lithium zirconium nitride (Li2ZrN2) (space group No. 164), (10-11) slab, d_slab = 5.0 Å by DFT-PBEsol → specific surface energy 1.39 J/m2
bismuth telluride (Bi2Te3) (space group No. 166), 2D sheet, 2-layer stack by HSE06@PBE → ionisation energy 5.08 eV [experiment: Bi2Te3 (R-3m): ionisation energy = 5.3 eV (photoemission threshold)]
InSb3Se3Te3, 2D sheet by rev-vdW-DF2 (remark: doubtful) → ionisation energy 5.40 eV
fergusonite LuTaO4 (space group No. 15) by DFT-PBE → a 6.939 angstrom, lattice parameter b 10.88 angstrom, c lattice constant 5.050 angstrom
Na5Cl3I2 (space group No. 12), (100) slab, d_slab = 18.4 Å by HSE06@PBE → calculated VBM–CBM gap 4.46 eV
Na2GeO3 (space group Cmc21), Sb substituting for Ge, 1 in 6 by DFT-PBEsol → a 11.00 angstrom, lattice parameter b 6.356 angstrom, c lattice constant 4.910 angstrom, avg. dopant–NN distance (4 neighbors) 1.993 angstrom, ΔV_atom/V_atom 2.549 %
LiZnSb (space group P63mc), (11-20) surface, 4.3 Å film by DFT-PBEsol → ionisation energy 4.29 eV
zinc-blende GaSb, (110) slab, d_slab = 13.2 Å by DFT-PBE → electron affinity χ 4.08 eV [experiment: electron affinity = 4.06 eV (single crystal, (110) face, photoelectric threshold minus gap)]
Cu, (111) surface slab, around 10 angstroms thick, outermost copper swapped out for antimony by DFT-PBEsol → DOS within ~0.2 eV of E_F 0.349 states/eV per atom
indium telluride (InTe) (space group No. 160), 2D sheet, 3-layer stack by PBEsol+D3(BJ) (remark: doubtful) → ionisation energy 4.84 eV
yttrium scandium gallium nitride (Y2ScGaN4) (space group No. 160), substitutional Sn impurity at the Ga site (SnGa), site fraction 1/4 by DFT-PBEsol → a 3.285 angstrom, c lattice constant 31.84 angstrom, avg. dopant–NN distance (6 neighbors) 2.246 angstrom, ΔV_atom/V_atom 1.113 %
FeTi2S2Se2 (space group No. 12), (110) slab, d_slab = 9.7 Å by DFT-r2SCAN (remark: doubtful) → density of states at the Fermi energy 0.660 states/eV per atom
willemite-II Si3N4, neutral Si vacancy (VSi), 28-atom host supercell by DFT (LDA) → total spin moment m_s of the cell 4 μB, highest spin moment of any atom 0.406 μB
niobium nitride (NbN) (space group No. 164), substitutional O impurity at the N site (ON), site fraction 1/18 by MACE-MPA-0 (machine-learned potential) → substitution energy -0.78 eV
Si3GeO8 (space group No. 115) by DFT-PBEsol (remark: doubtful: the cell and its end members may not have kept one structure) → mixing enthalpy with respect to Fd-3m SiO2 and Fd-3m GeO2 5.695 meV per atom
Si3Ge2Sn (space group P3m1), (11-20) surface, 8.1 Å film, hydrogen-capped by DFT-PBE (remark: doubtful: it includes the strain energy of another functional's geometry) → E_surf with the bulk solid and H2 molecules as reference states 0.180 J/m2
Ge2TeSe, 2D sheet by vdW-DF-cx → electron affinity χ 3.51 eV
hafnium zirconium titanium oxide (HfZr2TiO8) (space group No. 82), neutral Cu at an interstitial site (Cu_i), 24-atom host supercell by DFT-PBE → calculated largest energy gap near the Fermi level 2.104 eV, calculated highest occupied to lowest unoccupied eigenvalue gap 0.016 eV
Hf4S3Se5 (space group Cm), sheet, 1 layer by PBE+D3(BJ) → electron affinity χ 5.02 eV
TiSiN2O (space group No. 9) by DFT-PBEsol → elastic Debye temperature θ_D 546.4 K
geikielite (MgTiO3) (space group No. 148), (0001) slab, d_slab = 4.6 Å by rigid-ion Morse (force field) (remark: doubtful) → specific surface energy 1.05 J/m2
copper indium gallium oxide (Cu2InGaO4) (space group No. 164), (11-20) slab, d_slab = 4.8 Å by DFT-PBE → ionisation energy 4.70 eV
iridium palladium nickel germanide (IrPd2NiGe2) (space group No. 129), (100) slab, d_slab = 5.6 Å by DFT-PBE (remark: doubtful: it includes the strain energy of another functional's geometry) → specific surface energy 1.38 J/m2
TiSn2S6 (space group C2/m), sheet, 2 layers by r2SCAN+rVV10 → ionisation energy 6.71 eV
titanium tantalum niobium carbide (TiTaNbC3) (space group No. 156) by PET-MAD-S 1.6 (machine-learned potential) → volume per atom 10.9 Å³ per atom
ThNi, (100) film, about 14 Å thick, with Zr for the outermost Th by DFT-r2SCAN → work function 3.05 eV
tungsten germanide (WGe) (space group No. 198) by DFT-r2SCAN → DOS within ~0.4 eV of E_F 0.561 states/eV per atom
zinc-blende AlAs (space group No. 216), neutral Cu at an interstitial site (Cu_i), 54-atom host supercell by DFT-PBEsol → calculated largest energy gap near the Fermi level 1.214 eV, calculated highest occupied to lowest unoccupied eigenvalue gap 0.000 eV [experiment: undoped AlAs (zinc blende, F-43m): band gap = 2.2 eV (300 K)]
SrZrIn6 (space group P4/mmm) by LAK → formation enthalpy -0.30 eV per atom
cesium sodium bromide (Cs2NaBr3) (space group No. 164), (11-20) slab, d_slab = 4.7 Å by PET-OMat-S (machine-learned potential) → specific surface energy 0.10 J/m2
sylvite (KCl) by DFT-PBE → a 6.382 angstrom [experiment: a = 6.278 Å (NaCl structure)]
Pb2CuTeO6 (space group No. 87), substitutional P impurity at the O site (PO) (1-fold site), site fraction 1/30 by DFT-r2SCAN → total spin moment m_s of the cell 6 μB, highest spin moment of any atom 0.635 μB